DFT results

initially bare α-Al2O3(0001), after replacing 7.3 O per nm² by S, reaction O(surface) + 1/2 S2(g) → S(surface) + 1/2 O2(g), 1.37 nm² cell by RPBE//r2SCAN+rVV10 (remark: not checked against measurements; a rebuilt layer, which a real surface needn't reach) -> ΔEr averaged over coverage from 0 to this value 1.91 eV
Ge(100)-(2×1):H (one H per dimer atom) with 18.8 O per nm² adsorbed, reaction 1/2 O2(g) → O(surface), 1.28 nm² cell by RPBE//r2SCAN+rVV10 (remark: r2SCAN+rVV10 missed its lab check on metals; a rebuilt layer, which a real surface needn't reach) -> ΔEr averaged over coverage from 0 to this value -2.28 eV, incremental reaction energy, averaged from 12.5 per nm² up to this coverage -2.13 eV
initially unpassivated ZrN(100) with sulfur adsorbed to an areal density of 7.2 atoms/nm², reaction S(g) → S(surface), 0.84 nm² cell by RPBE//r2SCAN+rVV10 (remark: not checked against measurements; a rebuilt layer, which a real surface needn't reach; the slab may be too thin) -> ΔEr averaged over coverage from 0 to this value -4.27 eV
otherwise bare (10-10) surface of β-Si3N4 with 4.5 H adatoms per nm², reaction H(g) → H(surface), 1.32 nm² cell by r2SCAN+rVV10 (remark: not checked against measurements; a rebuilt layer, which a real surface needn't reach) -> ΔEr averaged over coverage from 0 to this value -4.03 eV
F-adsorbed Rh(111) (θ = 1.3 F/nm², initially adsorbate-free surface), reaction F(g) → F(surface), 0.75 nm² cell by rev-vdW-DF2//r2SCAN+rVV10 (remark: r2SCAN+rVV10 missed its lab check; its electronic state is in doubt; r2SCAN+rVV10's magnetism here may be an artefact) -> ΔEr averaged over coverage from 0 to this value -3.75 eV
initially bare Ag(111), after adsorbing 27.8 O per nm², reaction O(g) → O(surface), 0.86 nm² cell by RPBE//r2SCAN+rVV10 (remark: r2SCAN+rVV10 missed its lab check; a rebuilt layer, which a real surface needn't reach; the slab may be too thin) -> ΔEr averaged over coverage from 0 to this value -2.84 eV
(10-10) surface of GaN, capped with one NH2 per top-layer Ga and one H per top-layer N, in which 4.1 NH2 per nm² have been replaced by Br, reaction NH2(surface) + HBr(g) → Br(surface) + NH3(g), 0.99 nm² cell by r2SCAN+rVV10 (remark: not checked against measurements) -> ΔEr averaged over coverage from 0 to this value -1.08 eV, incremental reaction energy, averaged from 2.0 per nm² up to this coverage -0.96 eV
4H-SiC(11-20), clean before adsorbing 3.7 S nm⁻², reaction H2S(g) → S(surface) + H2(g), 1.07 nm² cell by RPA@PBEsol//r2SCAN+rVV10 (remark: r2SCAN+rVV10 missed its lab check on metals) -> ΔEr averaged over coverage from 0 to this value -1.47 eV